Calculated properties

When the reaction [C6H5N]H* + InCp → [C6H5N]In* + CpH (InCp = (cyclopentadienyl)indium) at a full inhibitor layer of aniline (bound by aniline → C6H6N* + ½ H2; 4.5 per nm²), less one molecule per cell, on pristine (100) surface of TiN (1.78 nm² cell, gas at 10 Pa) is calculated with transition-state theory on rev-vdW-DF2//r2SCAN+rVV10 (remark: not checked against measurements; its electronic state is in doubt; with estimated vibrations), the log10 of the net rate per site in s⁻¹, ignoring competing reactions (150 °C) is -12.2, the log10 of the net rate per site in s⁻¹, ignoring competing reactions (250 °C) is -9.8 and the log10 of the net rate per site in s⁻¹, ignoring competing reactions (350 °C) is -8.1.
When the reaction SiMe2(C2H4CF3)(NMe2) → SiMe2(C2H4CF3)* + NMe2* (SiMe2(C2H4CF3)(NMe2) = (dimethylamino)dimethyl(3,3,3-trifluoropropyl)silane) on OH-terminated amorphous HfO2 (6.7 OH nm⁻²) (1.19 nm² cell) is calculated with optB88-vdW//r2SCAN+rVV10 (remark: not checked against measurements; one patch of a glass that a learned potential made; other bonds change too), the reaction energy (from the separated reactants to the adsorbed products) is -0.75 eV.